Calculated properties

## (110)-oriented tungsten with 1.2 × 10¹⁴ oxygen atoms/cm² added to its bare surface, recoil ejection of W from the surface, kick along the outward normal to W, 10 W-W and 1 W-O bonds to the surface, 1.16 Å below the highest atom, 0.85 nm² cell at 0 K, one trajectory at 11.45 eV recoil
r²SCAN molecular dynamics results
magnetic moment within the W's atomic spheres (at 159.25 fs): 4.35 μB
magnetic moment within the W's atomic spheres (at 207.25 fs): 4.49 μB
magnetic moment within the W's atomic spheres (at 261.25 fs): 4.53 μB